- gaseous OsCl3⁺, triplet, cation of: osmium trichloride: ωB97M-V//ωB97X-D3(BJ) E$_{elec}$(S = 2) − E$_{elec}$(S = 1) 0.52 eV
- gaseous Mn(EtCp)2⁺, triplet, cation of: bis(ethylcyclopentadienyl)manganese: ωB97M-V//ωB97X-D3(BJ) E$_{elec}$(S = 2) − E$_{elec}$(S = 1) 0.35 eV